Computed values

Q: What does HSE06+D3(BJ) give for the F-decorated V_N near the interface of h-BN on 1L WSe2 (1.9 Å into the h-BN from interface 1) (remark: one site in one model; a metastable level; includes a wider rearrangement of the stack; this method missed its lab check)?
A: The transition level above valence band of monolayer WSe2 (+2/+1) is 0.56 eV.

Q: What does TASK give for an O vacancy near the interface of amorphous Al2O3 on monolayer WSe2 (4.1 Å into the amorphous Al2O3 from interface 1, at a site bonded to 4 Al) (remark: one site in one model; a metastable level in HSE06; the same calculation in HSE06 missed its lab check)?
A: The transition level above valence band of monolayer WSe2 (+1/0) is 1.39 eV.

Q: What does TASK give for V_O near the a-HfO2/1L-WSe2 interface (within a-HfO2, 2.0 Å beyond interface 1, first shell of 3 Hf) (remark: one site in one model; one charge is only metastable; the defect moves or rebonds away from this site; includes a wider rearrangement of the stack; a lower structure may be missing; the same calculation in HSE06 missed its lab check)?
A: The transition level above valence band of monolayer WSe2 (+2/+1) is 2.29 eV and the transition level above valence band of monolayer WSe2 (+2/0) is 2.02 eV.